Calculated properties

DFT-PBEsol run on In2NSb [R3m], (11-20) surface, 5.8 Å film finished: work function = 4.46 eV
PBEsol+D3(BJ) run on SiGe5N8 [Pm] finished: calculated widest gap near the Fermi level = 2.505 eV, calculated gap between filled and empty levels = 2.505 eV
AM05 run on scandium orthotantalate (ScTaO₄) [#119] finished: volume = 13.2 Å³/atom
DFT-PBE run on Hf₅Si₃ [#193] finished: lattice constant a = 7.886 Å, lattice constant c = 5.503 Å [experimental value: a = 7.89, c = 5.558 Å (Mn5Si3 type)]
DFT-PBE run on MoCo2B4 [Immm], (100) surface, 6.0 Å film finished: mean distance to the nearest neighbour = 1.915 Å, distance between the film's outermost nuclei = 4.755 Å, shortest distance between two atoms = 1.716 Å
DFT (LDA) run on GeSi₅N₈ [#166] finished: calculated widest gap near the Fermi level = 2.218 eV, calculated gap between filled and empty levels = 2.218 eV
r2SCAN+rVV10 run on Ti2SeS2Te [P3m1] finished: density of states within about 0.4 eV of the Fermi level = 0.476 states/eV per atom
PBE+D3 run on silver orthoarsenate (Ag₃AsO₄) [#218] (remark: doubtful) finished: density of states within about 0.4 eV of the Fermi level = 0.091 states/eV per atom
DFT-PBEsol run on SnGe₂Se₂Te [#156], indium on the tin site, 1 in 4 finished: substitution energy = 0.13 eV
optB88-vdW run on HfPtS₄ [#10], sheet, 1 layer (remark: doubtful: the cell's symmetry or starting geometry may have kept it from a lower structure) finished: electron effective mass = 0.37 m_e
DFT (LDA) run on strontiofluorite (strontium difluoride), (1 1 1) surface plane, 16.6 Å film (remark: doubtful: it includes the strain energy of another functional's geometry) finished: surface energy = 0.53 J/m2 [experimental value: surface energy = 0.42 J/m² (single crystal, (111) face, cleavage)]
DFT-PBE run on ferroelectric LN, (112̄0) surface plane, 10.3 Å film finished: calculated smallest direct gap = 3.130 eV [experimental value: bulk LiNbO3 (R3c): smallest direct gap = 4.0 eV (single crystal, 298 K, direct transition)]